DFT results

According to HSE06-D3(BJ)//r²SCAN+rVV10, the reaction O-H* + MoF6 → O-MoF5* + HF at a full inhibitor layer of acetylacetone (enol) (bound by Hacac → C5H7O2* + H*; 0.7 per nm²) on amorphous SiO2 with 4.1 OH per nm² (1.45 nm² cell) (remark: not checked against measurements; one patch of a glass that a learned potential made; the slab has a lower form) has an energy of the transition state with respect to the separated reactants of 0.05 eV, an activation energy Ea referenced to the adsorbed state of 0.81 eV, an energy change of reaction from isolated reactants to adsorbed products of -0.65 eV and an overall reaction energy, separated reactants to separated products of -0.22 eV.

At the optB88-vdW//r²SCAN+rVV10 level, the reaction Ru(tmm)(CO)3 → Ru(tmm)(CO)2* + CO* (Ru(tmm)(CO)3 = tricarbonyl(trimethylenemethane)ruthenium) at a full inhibitor layer of pentanenitrile (bound by BuCN → C5H8N* + ½ H2; 2.5 per nm²), less one molecule per cell, on bare Ru(0001) (1.57 nm² cell) (remark: not checked against measurements; a higher saddle may lie on the way; an unconfirmed saddle; the inhibitors move aside, over an unknown barrier) shows an energy of the transition state with respect to the separated reactants of -2.54 eV, an activation energy Ea referenced to the adsorbed state of 0.27 eV and a shift of the transition-state energy by the inhibitor, inhibited less uninhibited surface, each at its best site of 0.60 eV.

According to r²SCAN+rVV10, the reaction [C5H7O2]* + Ru(tmm)(CO)3 → [C5H7O2]Ru(tmm)(CO)2* + CO (Ru(tmm)(CO)3 = tricarbonyl(trimethylenemethane)ruthenium) at a full inhibitor layer of acetylacetone (enol) (bound by Hacac + NH2* → C5H7O2* + NH3; 3.4 per nm²), less one molecule per cell, on non-crystalline Si₃N₄ with 4.3 surface NH₂ and 4.3 surface NH per square nanometer (1.16 nm² of surface per supercell) (remark: not checked against measurements; an unconfirmed saddle; its edge-sharing tetrahedra may be unusually reactive; one patch of a glass that a learned potential made; the slab has a lower form) has an energy of the transition state with respect to the separated reactants of 1.19 eV and an activation energy Ea referenced to the adsorbed state of 1.85 eV.

According to HSE06-D3(BJ)//r²SCAN+rVV10, the reaction MoCl5 → MoCl4* + Cl* at a full inhibitor layer of acetylacetone (enol) (bound by Hacac + OH* → C5H7O2* + H2O; 3.0 per nm²) on hydroxylated (1̄11) surface of monoclinic ZrO₂, with 4.5 bridging OH groups per nm² (1.33 nm² of surface per supercell) (remark: not checked against measurements; an unconfirmed saddle) has an energy of the transition state with respect to the separated reactants of -0.20 eV and a shift of the transition-state energy by the inhibitor, inhibited less uninhibited surface, each at its best site of 3.22 eV.

According to r²SCAN+rVV10, the reaction O-[C6H11]* + Ru(EtCp)2 → O-Ru(EtCp)* + [C6H11]EtCp (Ru(EtCp)2 = bis(ethylcyclopentadienyl)ruthenium) at a full inhibitor layer of 3-hexyne (bound by hexyne + H* → C6H11*; 2.5 per nm²) on a-HfO₂ (6.7 OH/nm²) (1.19 nm² of surface per supercell) (remark: not checked against measurements; an unconfirmed saddle; one patch of a glass that a learned potential made) has an energy of the transition state with respect to the separated reactants of 2.87 eV and an activation energy Ea referenced to the adsorbed state of 3.64 eV.

According to rev-vdW-DF2//r²SCAN+rVV10, the reaction O-H* + Mo(MeCp)(CO)2(NO) → O-Mo(CO)2(NO)* + MeCpH (Mo(MeCp)(CO)2(NO) = dicarbonyl(methylcyclopentadienyl)(nitrosyl)molybdenum) at a full inhibitor layer of acetylacetone (enol) (bound by Hacac + OH* → C5H7O2* + H2O; 3.6 per nm²), less one molecule per cell, on a-Al₂O₃ (7.2 OH/nm²) (1.11 nm² of surface per supercell) (remark: not checked against measurements; one patch of a glass that a learned potential made; the slab has a lower form) has an energy of the transition state with respect to the separated reactants of 1.45 eV, an activation energy Ea referenced to the adsorbed state of 2.03 eV, a shift of the transition-state energy by the inhibitor, inhibited less uninhibited surface, each at its best site of 1.15 eV, an energy change of reaction from isolated reactants to adsorbed products of 0.90 eV and an overall reaction energy, separated reactants to separated products of 0.80 eV.

According to optB88-vdW//r²SCAN+rVV10, the reaction [C4H9S]* + Ru(tmm)(CO)3 → [C4H9S]Ru(tmm)(CO)2* + CO (Ru(tmm)(CO)3 = tricarbonyl(trimethylenemethane)ruthenium) at a full inhibitor layer of butanethiol (bound by BuSH + OH* → C4H9S* + H2O; 3.1 per nm²), less one molecule per cell, on a-Ta₂O₅ (4.7 OH/nm²) (1.27 nm² of surface per supercell) (remark: not checked against measurements; an unconfirmed saddle; one patch of a glass that a learned potential made; the slab has a lower form) has an energy of the transition state with respect to the separated reactants of 0.76 eV and an activation energy Ea referenced to the adsorbed state of 2.01 eV.

At the rev-vdW-DF2 on r²SCAN+rVV10 geometries level, the reaction Si-O + H2S → Si-SH + H-O of one molecule with one Si-O bond in OSG network (SiCOH) of composition Si₂₇C₁₈O₄₅H₅₄ with 1.5 silicon atoms per CH3 group (one representative site, d(Si–O) = 1.63 Å, ∠Si–O–Si = 148°, attacked Si bound to 3 O + 1 C, leaving O to 2 Si) (remark: barely checked against measurements; the glass is a bond-switching model; probably about 0.2 eV too low, to judge by coupled cluster on molecules) shows an ETS (vs. free gas + empty glass) of 1.98 eV and an activation barrier ΔE‡ referenced to the molecule's most stable precursor state at the bond of 1.91 eV.

At the rev-vdW-DF2//r²SCAN+rVV10 level, the reaction Si-[C3H9Si]* + Hf(NMe2)4 → Si-Hf(NMe2)3* + [C3H9Si]NMe2* (Hf(NMe2)4 = tetrakis(dimethylamido)hafnium) at a full inhibitor layer of (dimethylamino)trimethylsilane (bound by SiMe3(NMe2) → SiC3H9* + C2H6N*; 1.3 per nm²) on bare TiSi₂(001) in the C54 phase (1.57 nm² of surface per supercell) (remark: not checked against measurements; other bonds change too; the slab has a lower form) shows an energy of the transition state with respect to the separated reactants of 1.38 eV, an activation energy Ea referenced to the adsorbed state of 2.01 eV and an energy change of reaction from isolated reactants to adsorbed products of -0.27 eV.

According to PBE0-D3(BJ) on r²SCAN+rVV10 geometries, the reaction Zn-O + H2O → Zn-OH + H-O of one molecule with one Zn-O bond in amorphous InGaZnO4 (at one 1.89 Å bond picked as typical, with the attacked Zn bonded to 4 O, and the leaving O to 2 Ga and 1 Zn at angles of 114° and 128° to the bond) (remark: barely checked against measurements; a learned potential made the glass; other bonds change too; probably about 0.2 eV too low, to judge by coupled cluster on molecules; the search is unsure in glasses with a metal; the attacked bond doesn't fully break) has an ETS (vs. free gas + empty glass) of 1.31 eV.

At the optB88-vdW//r²SCAN+rVV10 level, the reaction Ru(tmm)(CO)3 → Ru(tmm)(CO)2* + CO* (Ru(tmm)(CO)3 = tricarbonyl(trimethylenemethane)ruthenium) at a full inhibitor layer of 2,2,6,6-tetramethyl-3,5-heptanedione (enol) (bound by Hthd → C11H19O2* + ½ H2; 1.3 per nm²), less one molecule per cell, on bare copper(111) (1.48 nm² of surface per supercell) (remark: not checked against measurements; an unconfirmed saddle; the inhibitors move aside, over an unknown barrier) shows an energy of the transition state with respect to the separated reactants of -0.25 eV, an activation energy Ea referenced to the adsorbed state of 0.49 eV and a shift of the transition-state energy by the inhibitor, inhibited less uninhibited surface, each at its best site of -0.21 eV.

At the r²SCAN on r²SCAN+rVV10 geometries level, the reaction Si-O + H2O → Si-OH + H-O of one molecule with one Si-O bond in borophosphosilicate glass with a 3:2:14 molar ratio of boron to phosphorus to silicon (model composition Si₂₈B₆P₄O₇₅) (lowest among the bonds of this kind examined) (remark: barely checked against measurements; the glass is a bond-switching model; probably about 0.2 eV too low, to judge by coupled cluster on molecules; the molecule may have easier ways to react) shows an ETS (vs. free gas + empty glass) of 0.52 eV.

According to HSE06-D3(BJ)//r²SCAN+rVV10, the reaction HfCl4 → HfCl3* + Cl* at a full inhibitor layer of ethanol (bound by EtOH + OH* → C2H5O* + H2O; 5.6 per nm²), less one molecule per cell, on Cu native-oxide surrogate, Cu₂O(100) with 5.6 bridging OH per square nanometer (1.43 nm² of surface per supercell) (remark: not checked against measurements; a higher saddle may lie on the way) has an energy of the transition state with respect to the separated reactants of -0.89 eV, an activation energy Ea referenced to the adsorbed state of 0.21 eV and a shift of the transition-state energy by the inhibitor, inhibited less uninhibited surface, each at its best site of 0.39 eV.

According to r²SCAN+rVV10, the reaction [CHO2]* + Ru(tmm)(CO)3 → [CHO2]Ru(tmm)(CO)2* + CO (Ru(tmm)(CO)3 = tricarbonyl(trimethylenemethane)ruthenium) at a full inhibitor layer of HCOOH (bound by HCOOH → CHO2* + ½ H2; 5.6 per nm²), less one molecule per cell, on bare TiN(100) (1.78 nm² cell) (remark: not checked against measurements) has an energy of the transition state with respect to the separated reactants of 0.93 eV, an activation energy Ea referenced to the adsorbed state of 1.96 eV, an energy change of reaction from isolated reactants to adsorbed products of 0.57 eV and an overall reaction energy, separated reactants to separated products of 1.13 eV.

According to rev-vdW-DF2//r²SCAN+rVV10, the reaction MoO2Cl2 → MoOCl2* + O* at a full inhibitor layer of butanoic acid (bound by nPrCOOH → C4H7O* + O* + ½ H2; 3.9 per nm²) on bare molybdenum(110) (1.54 nm² of surface per supercell) (remark: not checked against measurements; a lower path may exist; the inhibitors move aside, over an unknown barrier; the top may be a constrained point on the way into the layer) has an energy of the transition state with respect to the separated reactants of -0.17 eV and a shift of the transition-state energy by the inhibitor, inhibited less uninhibited surface, each at its best site of 4.47 eV.

According to r²SCAN+rVV10, the reaction [C5H7O2]* + Ru(EtCp)2 → EtCp* + [C5H7O2]Ru(EtCp)* (Ru(EtCp)2 = bis(ethylcyclopentadienyl)ruthenium) at a full inhibitor layer of acetylacetone (enol) (bound by Hacac + OH* → C5H7O2* + H2O; 2.8 per nm²) on wurtzite CoO(0001) with 5.7 bridging OH per nm² (a model of cobalt's native oxide) (1.40 nm² cell) (remark: not checked against measurements; a structure isn't fully relaxed; from a constrained structure, not a true saddle) has an energy of the transition state with respect to the separated reactants of 5.82 eV and an activation energy Ea referenced to the adsorbed state of 6.63 eV.

According to r²SCAN on r²SCAN+rVV10 geometries, the reaction Si-N + H2O → Si-OH + H-N of one molecule with one Si-N bond in a-SiCN:H with 39 at.% H (modeled as Si₃₆N₂₂C₂₈H₅₄) (one representative bond, d(Si–N) = 1.72 Å, attacked Si bound to 3 N + 1 C, leaving N to 1 H + 2 Si, angles to the bond at N = 118°, 128°) (remark: barely checked against measurements; the glass is a bond-switching model; other bonds change too; probably about 0.2 eV too low, to judge by coupled cluster on molecules; leaves out any barrier to the bond's final parting) has an ETS (vs. free gas + empty glass) of 1.86 eV and an activation barrier ΔE‡ referenced to the molecule's most stable precursor state at the bond of 1.98 eV.

At the rev-vdW-DF2//r²SCAN+rVV10 level, the reaction [C5H5N]H* + Hf(NMe2)4 → [C5H5N]Hf(NMe2)3* + HNMe2 (Hf(NMe2)4 = tetrakis(dimethylamido)hafnium) at a full inhibitor layer of pyridine (bound by pyridine + H* → C5H6N*; 1.4 per nm²), less one molecule per cell, on a-TiO₂ (4.1 OH/nm²) (1.46 nm² of surface per supercell) (remark: not checked against measurements; a higher saddle may lie on the way; from a constrained structure, not a true saddle; one patch of a glass that a learned potential made) shows an energy of the transition state with respect to the separated reactants of -0.79 eV and an activation energy Ea referenced to the adsorbed state of 1.00 eV.

At the HSE06-D3(BJ)//r²SCAN+rVV10 with a ωB97M-V cluster correction level, the reaction Si-H* + SnCl4 → Si-Cl* + SnHCl3 on Si(100)-(2×1), with one H on each dimer atom (1.18 nm² cell) (remark: r2SCAN+rVV10 missed its lab check on barriers) shows an energy of the transition state with respect to the separated reactants of 0.68 eV.

At the r²SCAN+rVV10 level, the reaction O-[C6H11]* + HfCl4 → O-HfCl3* + [C6H11]Cl at a full inhibitor layer of 3-hexyne (bound by hexyne + H* → C6H11*; 2.7 per nm²), less one molecule per cell, on amorphous MoO3 with 4.1 OH per nm² (a model of molybdenum's native oxide) (1.46 nm² cell) (remark: not checked against measurements; a structure isn't fully relaxed; from a constrained structure, not a true saddle; one patch of a glass that a learned potential made) shows an energy of the transition state with respect to the separated reactants of 0.87 eV and an activation energy Ea referenced to the adsorbed state of 1.97 eV.

At the optB88-vdW//r²SCAN+rVV10 level, the reaction Ru(EtCp)2 → C14H17Ru* + H* (by C-H scission; Ru(EtCp)2 = bis(ethylcyclopentadienyl)ruthenium) at a full inhibitor layer of acetic acid (bound by AcOH → C2H3O2* + ½ H2; 7.4 per nm²), less one molecule per cell, on bare tungsten(110) (1.48 nm² of surface per supercell) (remark: not checked against measurements) shows an energy of the transition state with respect to the separated reactants of 1.39 eV, an activation energy Ea referenced to the adsorbed state of 1.93 eV, a shift of the transition-state energy by the inhibitor, inhibited less uninhibited surface, each at its best site of 4.51 eV and an energy change of reaction from isolated reactants to adsorbed products of 1.05 eV.